{"compound": "cubic LiK₂AlCl₆", "space_group": "Fm3̄m", "method": "GGA-PBEsol", "shear modulus (Hill average) [GPa]": 15.69, "Young's modulus (Hill average) [GPa]": 39.57, "elastic constant C11 [GPa]": 45.26, "elastic constant C12 [GPa]": 18.84, "elastic constant C44 [GPa]": 17.59}
{"compound": "rhombohedral MgCdZn₂Te₄", "space_group": "R3m", "method": "MACE-MPA-0 (machine-learned potential)", "shear modulus (Hill average) [GPa]": 15.30, "Young's modulus (Hill average) [GPa]": 40.61, "elastic constant C11 [GPa]": 63.17, "elastic constant C12 [GPa]": 28.41, "elastic constant C13 [GPa]": 23.87, "elastic constant C33 [GPa]": 73.08}
{"compound": "rhombohedral Ca₂Co₃Pt", "space_group": "R3̄m", "method": "MACE-MPA-0 (machine-learned potential)", "shear modulus (Hill average) [GPa]": 39.60, "Young's modulus (Hill average) [GPa]": 104.1, "elastic constant C11 [GPa]": 151.5, "elastic constant C12 [GPa]": 70.70, "elastic constant C13 [GPa]": 64.56, "elastic constant C33 [GPa]": 138.2}
{"compound": "monoclinic Zr₂NiSi", "space_group": "P2₁/m", "method": "MACE-MPA-0 (machine-learned potential)", "shear modulus (Hill average) [GPa]": 46.11, "Young's modulus (Hill average) [GPa]": 123.2, "Poisson's ratio (Hill average)": 0.336, "longitudinal speed of sound in a polycrystal [km/s]": 5.402, "transverse speed of sound in a polycrystal [km/s]": 2.688, "elastic Debye temperature [K]": 345.8}
{"compound": "rhombohedral K₂LiSb", "space_group": "R3m", "method": "GGA-PBEsol", "shear modulus (Hill average) [GPa]": 8.44, "Young's modulus (Hill average) [GPa]": 20.45, "elastic constant C11 [GPa]": 36.68, "elastic constant C12 [GPa]": 10.61, "elastic constant C13 [GPa]": 5.67}
{"compound": "orthorhombic CaLaPdZn", "space_group": "Amm2", "method": "MACE-MPA-0 (machine-learned potential)", "shear modulus (Hill average) [GPa]": 18.20, "Young's modulus (Hill average) [GPa]": 48.11, "Poisson's ratio (Hill average)": 0.322, "longitudinal speed of sound in a polycrystal [km/s]": 3.513, "transverse speed of sound in a polycrystal [km/s]": 1.801, "elastic Debye temperature [K]": 202.8}
{"compound": "MgCdHgS3", "space_group": "Imm2", "method": "PET-MAD-S 1.6 (machine-learned potential)", "shear modulus (Hill average) [GPa]": 15.94, "Young's modulus (Hill average) [GPa]": 43.79, "Poisson's ratio (Hill average)": 0.374, "longitudinal speed of sound in a polycrystal [km/s]": 4.032, "transverse speed of sound in a polycrystal [km/s]": 1.811, "elastic Debye temperature [K]": 208.9}
{"compound": "rhombohedral Ca₂ScBiO₆", "space_group": "R3̄", "method": "MACE-MPA-0+D3(BJ) (machine-learned potential)", "shear modulus (Hill average) [GPa]": 64.62, "Young's modulus (Hill average) [GPa]": 167.1, "elastic constant C11 [GPa]": 251.5, "elastic constant C12 [GPa]": 119.7, "elastic constant C13 [GPa]": 86.91, "elastic constant C33 [GPa]": 162.9}
{"compound": "rhombohedral BaCa₃Si₈", "space_group": "R32", "method": "MACE-MPA-0 (machine-learned potential)", "shear modulus (Hill average) [GPa]": 19.22, "Young's modulus (Hill average) [GPa]": 52.26, "highest zone-centre vibration of the computed cell [cm⁻¹]": 379.8, "energy of mixing from BaSi2 and CaSi2 in the P4332 structure [meV/atom]": 8.243, "Poisson's ratio (Hill average)": 0.359, "longitudinal speed of sound in a polycrystal [km/s]": 5.436}
{"compound": "tetragonal Ag₂CdGeTe₄", "space_group": "I4̄2m", "method": "MACE-MPA-0 (machine-learned potential)", "shear modulus (Hill average) [GPa]": 11.25, "Young's modulus (Hill average) [GPa]": 30.45, "elastic constant C11 [GPa]": 44.64, "elastic constant C12 [GPa]": 30.37, "elastic constant C13 [GPa]": 29.58, "elastic constant C33 [GPa]": 42.00}
{"compound": "tetragonal BaYNO", "space_group": "P4/mmm", "method": "MACE-MPA-0 (machine-learned potential)", "shear modulus (Hill average) [GPa]": 59.45, "Young's modulus (Hill average) [GPa]": 148.8, "elastic constant C11 [GPa]": 197.4, "elastic constant C12 [GPa]": 68.27, "elastic constant C13 [GPa]": 57.38, "elastic constant C33 [GPa]": 148.6}
{"compound": "cubic YTiAl₄", "space_group": "F4̄3m", "method": "MACE-MPA-0 (machine-learned potential)", "shear modulus (Hill average) [GPa]": 69.67, "Young's modulus (Hill average) [GPa]": 170.8, "elastic constant C11 [GPa]": 199.4, "elastic constant C12 [GPa]": 55.94, "elastic constant C44 [GPa]": 68.33, "Poisson's ratio (Hill average)": 0.226}
{"compound": "rhombohedral Ga₂Al₅As₅P₂", "space_group": "R3m", "method": "PET-OMat-S (machine-learned potential)", "shear modulus (Hill average) [GPa]": 41.01, "Young's modulus (Hill average) [GPa]": 102.7, "elastic constant C11 [GPa]": 129.9, "elastic constant C12 [GPa]": 41.70, "elastic constant C13 [GPa]": 33.64, "elastic constant C33 [GPa]": 141.9}
{"compound": "tetragonal HfAg₂", "space_group": "P4/nmm", "method": "HSE", "shear modulus (Hill average) [GPa]": 40.92, "Young's modulus (Hill average) [GPa]": 107.8, "elastic constant C11 [GPa]": 155.2, "elastic constant C12 [GPa]": 58.84, "elastic constant C13 [GPa]": 86.02, "elastic constant C33 [GPa]": 114.4}
{"compound": "NaCd2GaSe3S", "space_group": "Cm", "method": "PET-MAD-S 1.6 (machine-learned potential)", "shear modulus (Hill average) [GPa]": 13.02, "Young's modulus (Hill average) [GPa]": 35.44, "highest zone-centre vibration of the computed cell [cm⁻¹]": 329.3, "energy of mixing from NaCd2GaS4 and NaCd2GaSe4 in the I-42m structure [meV/atom]": 1.548, "Poisson's ratio (Hill average)": 0.361, "longitudinal speed of sound in a polycrystal [km/s]": 3.629}
{"compound": "trigonal MgAs₂O₆", "space_group": "P3̄1m", "method": "GGA-PBEsol", "shear modulus (Hill average) [GPa]": 80.67, "Young's modulus (Hill average) [GPa]": 203.1, "elastic constant C11 [GPa]": 346.7, "elastic constant C12 [GPa]": 135.6, "elastic constant C13 [GPa]": 54.91}
{"compound": "tetragonal HfThF₈", "space_group": "I4̄m2", "method": "PET-MAD-S 1.6 (machine-learned potential)", "shear modulus (Hill average) [GPa]": 22.27, "Young's modulus (Hill average) [GPa]": 60.37, "elastic constant C11 [GPa]": 194.2, "elastic constant C12 [GPa]": 67.34, "elastic constant C13 [GPa]": 50.10, "elastic constant C33 [GPa]": 52.87}
{"compound": "orthorhombic Ag₂CdTiS₂Se₂", "space_group": "Fmm2", "method": "SevenNet-l3i5 (machine-learned potential)", "shear modulus (Hill average) [GPa]": 11.97, "Young's modulus (Hill average) [GPa]": 33.26, "Poisson's ratio (Hill average)": 0.390, "longitudinal speed of sound in a polycrystal [km/s]": 3.716, "transverse speed of sound in a polycrystal [km/s]": 1.579, "elastic Debye temperature [K]": 179.7}
{"compound": "BaPtSe", "space_group": "P63/mmc", "method": "PET-OMAD-S (machine-learned potential)", "shear modulus (Hill average) [GPa]": 29.78, "Young's modulus (Hill average) [GPa]": 78.14, "elastic constant C11 [GPa]": 131.9, "elastic constant C12 [GPa]": 73.77, "elastic constant C13 [GPa]": 40.39, "elastic constant C33 [GPa]": 82.78}
{"compound": "monoclinic HfSn₂PtS₈", "space_group": "C2/m", "method": "BEEF-vdW", "shear modulus (Hill average) [GPa]": 25.71, "Young's modulus (Hill average) [GPa]": 63.53, "Poisson's ratio (Hill average)": 0.235, "longitudinal speed of sound in a polycrystal [km/s]": 3.812, "transverse speed of sound in a polycrystal [km/s]": 2.243}
{"compound": "hexagonal CaHfCu₄Al₂", "space_group": "P6̄m2", "method": "MACE-MPA-0 (machine-learned potential)", "shear modulus (Hill average) [GPa]": 41.76, "Young's modulus (Hill average) [GPa]": 105.7, "elastic constant C11 [GPa]": 161.2, "elastic constant C12 [GPa]": 64.39, "elastic constant C13 [GPa]": 46.95, "elastic constant C33 [GPa]": 82.02}
{"compound": "BaRhPO6", "space_group": "P312", "method": "optPBE-vdW", "shear modulus (Hill average) [GPa]": 44.05, "Young's modulus (Hill average) [GPa]": 116.6, "elastic constant C11 [GPa]": 219.1, "elastic constant C12 [GPa]": 111.9, "elastic constant C13 [GPa]": 58.88, "elastic constant C33 [GPa]": 140.4}
{"compound": "Ag8SF6", "space_group": "R-3", "method": "SG4", "shear modulus (Hill average) [GPa]": 6.64, "Young's modulus (Hill average) [GPa]": 19.32, "elastic constant C11 [GPa]": 83.12, "elastic constant C12 [GPa]": 71.29, "elastic constant C13 [GPa]": 66.09, "elastic constant C33 [GPa]": 73.70}
{"compound": "rhombohedral BaAs₂Te₄", "space_group": "R3̄m", "method": "rVV10", "shear modulus (Hill average) [GPa]": 21.65, "Young's modulus (Hill average) [GPa]": 54.47, "elastic constant C11 [GPa]": 67.67, "elastic constant C12 [GPa]": 17.81, "elastic constant C13 [GPa]": 28.19, "elastic constant C33 [GPa]": 54.14}